DFT results

OsAl intermetallic (Pm-3m), Pd impurity, rich limits set by the pure elements or spontaneous vacancies, ignoring other compounds / RPBE on r²SCAN geometries (remark: the same calculation in r2SCAN missed its lab check; this route is in doubt) / Q (V_Os mechanism, equilibrium, Os-rich, from the most stable site): 3.92 eV / activation energy for Al-vacancy-mediated diffusion at equilibrium under Os-rich conditions, referenced to the most stable site: 7.77 eV / activation energy for Os-vacancy-mediated diffusion at equilibrium under Al-rich conditions, referenced to the most stable site: 3.20 eV / Q (V_Al mechanism, equilibrium, Al-rich, from the most stable site): 9.94 eV